Crystal & Symmetry & Theory & Volume [Å³ per atom] \\
\hline
KSiBO$_4$ & P31c & r²SCAN & 11.6 \\
NiSi$_3$As & P$\bar{3}$m1 & r²SCAN & 17.9 \\
Ca$_3$Cu$_2$Si$_2$ & C2/m & r²SCAN & 22.5 \\
CdZnO2 & I-42d & r2SCAN+rVV10 & 13.7 \\